Calculated properties

Task: estimate the r2SCAN meta-GGA result for cubic MnPd2Pb (Fm-3m) (ε_biax = +1.2% in the (001) plane) (remark: without LO-TO splitting).
Answer: highest optical phonon frequency at Γ 157 cm-1

Task: estimate the DFT (PBEsol) result for rhombohedral Ba3Mg3Sb2AsH3 (R3).
Answer: single-crystal elastic constant C13 21.91 GPa, single-crystal elastic constant C33 35.10 GPa, single-crystal elastic constant C44 32.31 GPa, VRH Poisson's ratio 0.214, longitudinal wave velocity of the polycrystalline aggregate 3.894 km s⁻¹ and v_t (polycrystal) 2.350 km s⁻¹

Q: What does SevenNet-0 (machine-learned potential) give for rhombohedral bismuth antimonide (BiSb) (R3m)?
A: The lowest zone-centre optic mode frequency (negative when imaginary) is 69.06 cm-1.

Task: estimate the DFT-LDA result for cubic TaRu2Ti (Fm-3m).
Answer: volume 14.6 Å³/atom

Task: estimate the PBE0+SOC result for tetragonal CsBaBi (P4/nmm).
Answer: calculated E_gap 1.23 eV

Q: What does HSE06 hybrid DFT give for trigonal RbCdLaF6 (P312)?
A: The calculated E_gap is 7.13 eV.

Task: estimate the HSE06 hybrid DFT result for Hf3ZrMo2N6 (P-6m2) (remark: doubtful: it includes the strain energy of another functional's geometry).
Answer: heat of formation -1.10 eV/atom

Task: estimate the r²SCAN+D3(BJ)-ATM result for tetragonal silver thioaluminate (AgAlS2) (P-4m2).
Answer: direction-averaged optical dielectric constant 5.262, long-wavelength index of refraction (isotropic average) 2.294 and linear birefringence (e-ray index minus o-ray index) 0.134
In experiments on AgAlS2 (chalcopyrite, I-42d), the refractive index is 2.3.

Q: What does r2SCAN meta-GGA give for rhombohedral Ag3NbSeTe3 (R3m) (at the lattice parameters of K3NbSeTe3) (remark: doubtful)?
A: The direction-averaged optical dielectric constant is 6.820 and the long-wavelength index of refraction (isotropic average) is 2.611.

Q: What does DFT-LDA give for tetragonal Sc2Zn (I4/mmm)?
A: The volume is 19.3 Å³/atom.

Q: What does DFT (PBEsol) give for hexagonal HfAgZn (P-6m2)?
A: The volume is 17.0 Å³/atom.

Q: What does r²SCAN+D3(BJ) give for trigonal TaW3Se7Te (P3m1)?
A: The lowest zone-centre optic mode frequency (negative when imaginary) is 14.75 cm-1.